r2SCAN+rVV10 predicts that Cs3K(10-10) (#194) has a specific surface energy of 0.10 J m⁻².
BEEF-vdW, on RPBE's structures predicts that Cu2SiSe3(010) (#44) (slab: large) has a H adsorption energy (BEEF-vdW) of 1.10 eV.
r2SCAN predicts that Zn7Be8ReS16 (#1) has a density of 3.75 g cm⁻³, a formation energy with respect to competing phases of 170 meV atom⁻¹ and a cohesive energy of 3.87 eV per atom.
the study of a defect (r2SCAN+rVV10, against HSE06's band edges, with one trapped carrier's self-interaction removed) gives Al on Ge's site in β-GeS2 (P21/c) an E_f(defect) at EF = (EV + EC)/2 for the most favorable chemical potentials of 0.36 eV.